DFT results

r2SCAN gives AlF$_{6}$InLi$_{2}$ (space group #44) a mean net atomic charge of Li from Bader analysis of 0.91 e, a mean net atomic charge of In from Bader analysis of 0.94 e, a mean net atomic charge of Al from Bader analysis of 2.64 e and a mean net atomic charge of F from Bader analysis of -0.90 e.
r2SCAN+rVV10 gives NaLiYCl5 (space group C2/c) a mean net atomic charge of Na from Bader analysis of 0.91 e, a mean net atomic charge of Li from Bader analysis of 0.90 e, a mean net atomic charge of Y from Bader analysis of 2.20 e and a mean net atomic charge of Cl from Bader analysis of -0.80 e.
r2SCAN predicts that AlCuGaNb (space group #47) has a mean net atomic charge of Nb from Bader analysis of 0.38 e, a mean net atomic charge of Cu from Bader analysis of -0.66 e, a mean net atomic charge of Ga from Bader analysis of -0.56 e and a mean net atomic charge of Al from Bader analysis of 0.84 e.
r2SCAN+U predicts that CoCuF$_{6}$Sr (space group #5) has a mean net atomic charge of Sr from Bader analysis of 1.75 e, a mean net atomic charge of Cu from Bader analysis of 1.41 e, a mean net atomic charge of Co from Bader analysis of 1.54 e and a mean net atomic charge of F from Bader analysis of -0.78 e.
r2SCAN gives Al$_{19}$Gd$_{3}$Ni$_{5}$ (space group #63) a mean net atomic charge of Gd from Bader analysis of 1.26 e, a mean net atomic charge of Ni from Bader analysis of -3.75 e and a mean net atomic charge of Al from Bader analysis of 0.79 e.
r2SCAN+rVV10 predicts that CrZr3Se8 (space group R-3m) has a mean net atomic charge of Cr from Bader analysis of 1.25 e, a mean net atomic charge of Zr from Bader analysis of 2.01 e and a mean net atomic charge of Se from Bader analysis of -0.91 e.
r2SCAN predicts that HfZrBi (space group I4mm) has a mean net atomic charge of Hf from Bader analysis of 0.43 e, a mean net atomic charge of Zr from Bader analysis of 0.74 e and a mean net atomic charge of Bi from Bader analysis of -1.17 e.
r2SCAN predicts that Ni2As (space group P4/nmm) has a mean net atomic charge of Ni from Bader analysis of 0.14 e and a mean net atomic charge of As from Bader analysis of -0.28 e.
r2SCAN+U gives BiCu$_{2}$F$_{6}$ (space group #2) a mean net atomic charge of Bi from Bader analysis of 2.28 e, a mean net atomic charge of Cu from Bader analysis of 1.13 e and a mean net atomic charge of F from Bader analysis of -0.76 e.
r2SCAN predicts that AlPt$_{6}$Sc (space group #123) has a mean net atomic charge of Sc from Bader analysis of 1.71 e, a mean net atomic charge of Pt from Bader analysis of -0.64 e and a mean net atomic charge of Al from Bader analysis of 2.14 e.
r2SCAN predicts that LiCeZrS4 (space group Imma) has a mean net atomic charge of Li from Bader analysis of 0.91 e, a mean net atomic charge of Ce from Bader analysis of 1.90 e, a mean net atomic charge of Zr from Bader analysis of 2.21 e and a mean net atomic charge of S from Bader analysis of -1.25 e.
r2SCAN gives Sc4PTe2Se (space group P2/m) a mean net atomic charge of Sc from Bader analysis of 1.59 e, a mean net atomic charge of P from Bader analysis of -2.12 e, a mean net atomic charge of Te from Bader analysis of -1.33 e and a mean net atomic charge of Se from Bader analysis of -1.57 e.
r2SCAN predicts that Mg2Hf3Zr2 (space group Cmmm) has a mean net atomic charge of Mg from Bader analysis of 0.32 e, a mean net atomic charge of Hf from Bader analysis of 0.01 e and a mean net atomic charge of Zr from Bader analysis of -0.34 e.
r2SCAN+rVV10 predicts that B1 thulium antimonide has a mean net atomic charge of Tm from Bader analysis of 1.67 e and a mean net atomic charge of Sb from Bader analysis of -1.67 e.
r2SCAN predicts that ScY$_{2}$Zr (space group #99) has a mean net atomic charge of Y from Bader analysis of 0.32 e, a mean net atomic charge of Sc from Bader analysis of 0.64 e and a mean net atomic charge of Zr from Bader analysis of -1.28 e.
r2SCAN+rVV10 predicts that Ba$_{2}$BiSe$_{4}$ (space group #55) has a mean net atomic charge of Ba from Bader analysis of 1.43 e, a mean net atomic charge of Bi from Bader analysis of 1.17 e and a mean net atomic charge of Se from Bader analysis of -1.01 e.
r2SCAN+rVV10 gives Cd$_{4}$MgSe$_{5}$ (space group #160) a mean net atomic charge of Mg from Bader analysis of 1.65 e, a mean net atomic charge of Cd from Bader analysis of 0.81 e and a mean net atomic charge of Se from Bader analysis of -0.98 e.
r2SCAN gives In$_{5}$La$_{4}$Y (space group #123) a mean net atomic charge of La from Bader analysis of 1.18 e, a mean net atomic charge of Y from Bader analysis of 1.45 e and a mean net atomic charge of In from Bader analysis of -1.23 e.
r2SCAN gives AgCuS4 (space group P2/c) a mean net atomic charge of Ag from Bader analysis of 0.50 e, a mean net atomic charge of Cu from Bader analysis of 0.68 e and a mean net atomic charge of S from Bader analysis of -0.29 e.
r2SCAN gives Au$_{2}$Mg$_{3}$Zn$_{4}$ (space group #12) a mean net atomic charge of Mg from Bader analysis of 1.56 e, a mean net atomic charge of Au from Bader analysis of -1.83 e and a mean net atomic charge of Zn from Bader analysis of -0.25 e.
r2SCAN gives SrCu4Al2 (space group I4/mcm) a mean net atomic charge of Sr from Bader analysis of 1.32 e, a mean net atomic charge of Cu from Bader analysis of -0.92 e and a mean net atomic charge of Al from Bader analysis of 1.17 e.
r2SCAN+U gives Cr$_{2}$O$_{4}$Ti (space group #141) a mean net atomic charge of Cr from Bader analysis of 1.46 e, a mean net atomic charge of Ti from Bader analysis of 2.28 e and a mean net atomic charge of O from Bader analysis of -1.30 e.
r2SCAN gives CoKS$_{3}$V (space group #11) a mean net atomic charge of K from Bader analysis of 0.83 e, a mean net atomic charge of Co from Bader analysis of 0.64 e, a mean net atomic charge of V from Bader analysis of 1.56 e and a mean net atomic charge of S from Bader analysis of -1.01 e.
r2SCAN predicts that Al$_{2}$PuSi$_{2}$ (space group #74) has a mean net atomic charge of Pu from Bader analysis of 0.84 e, a mean net atomic charge of Al from Bader analysis of 0.54 e and a mean net atomic charge of Si from Bader analysis of -0.96 e.